First-principles data

Compound	System	Functional	Remark	Nuclear quadrupole coupling constant C_Q of ¹⁷O [MHz]	Asymmetry parameter η of the electric field gradient tensor
amorphous InGaZnO4	O atom (neighbours In at 2.09 Å (which has 5 O), In at 2.10 Å (5 O), In at 2.14 Å (5 O); 2.63 Å from the defect) at an O vacancy (charge +2; the missing O was bonded to 2 In and 2 Zn; nearest metals Zn at 2.2 Å, In at 2.4 Å, In at 2.4 Å, Ga at 3.0 Å and Zn at 3.5 Å)	HSE06 on r²SCAN geometries	such values missed their lab check; a learned potential made the glass; includes a lasting rearrangement of the glass	4.33	0.29